First-principles data

At the r2SCAN+rVV10 level, a full inhibitor layer of CF3C2H4SH (bound by CF3C2H4SH → C3H4SF3* + ½ H2) on clean TiN (100) facet (inhibitor coverage 5.6 nm⁻² (molecules), 1.78 nm² cell) (remark: its electronic state is in doubt; the full layer is bonded otherwise than a lone molecule) shows an average length of the S–Ti bonds anchoring the molecules to the surface of 2.61 Å, a mean Q_Bader of a molecule's largest adsorbed fragment of -0.52 e and a Δμ per cell vs. the uninhibited surface (positive for positive end outward) of -2.96 e Å.